Crystal	Space group	experimental value	Method	Remark	ΔH_f [eV atom⁻¹]
β-gallium oxide	C2/m	formation enthalpy -1083.5 kJ/mol, or -2.2459 eV/atom (298 K)	DFT (PBE)	doubtful: it includes the strain energy of another functional's geometry	-1.80
Hf3Ti3Mo2N4	C2	-	PET-OMAD-S (machine-learned potential)	-	-1.18
HfZr4	P-6m2	-	PET-OMat-S (machine-learned potential)	-	0.00
Si3GeSn2	Cm	-	DFT (PBE)	-	0.11
NbTi2Hf2C5	Imm2	-	DFT (PBEsol)	-	-0.88
Sn2Ge3Se2TeS2	Cm	-	DFT (PBEsol)	-	-0.27
CuInSe2	P3m1	CuInSe2 (I-42d): formation enthalpy -200 kJ/mol	DFT (PBE)	doubtful: it includes the strain energy of another functional's geometry	-0.37
WGeSi	Cmcm	-	DFT (PBEsol)	doubtful: it includes the strain energy of another functional's geometry	-0.20